| Compound | Case | Method | Remark | Lower limit of log_10[R_uptake(Ru(0001))/R_uptake(ZrO2)] at 150 °C | Lower limit of log_10[R_uptake(Ru(0001))/R_uptake(ZrO2)] at 250 °C | Lower limit of log_10[R_uptake(Ru(0001))/R_uptake(ZrO2)] at 350 °C | Upper estimate of log10 of the uptake rate on Ru(0001) relative to ZrO2 at 150 °C | Upper estimate of log10 of the uptake rate on Ru(0001) relative to ZrO2 at 250 °C | Upper estimate of log10 of the uptake rate on Ru(0001) relative to ZrO2 at 350 °C |
|---|---|---|---|---|---|---|---|---|---|
| bare Ru(0001) versus hydroxylated monoclinic ZrO2(-111), with 4.5 bridging OH per nm² | initial uptake of tricarbonyl(trimethylenemethane)ruthenium after the inhibitor 3-hexyne (100 Pa; a layer with a one-molecule gap in each cell wherever it stays), precursor at 10 Pa | transition-state theory on rev-vdW-DF2//r²SCAN+rVV10 (no better than guessing on published processes) | this method missed its lab check on sticking probabilities; first steps on ideal surfaces, not a film's selectivity; the limits are for a further step that takes 1 s or no time; this approach missed its lab check on selectivity; uptake on Ru(0001) is rough; uptake on ZrO2 is rough | -7.8 | -6.3 | -5.3 | -2.0 | 0.7 | 0.6 |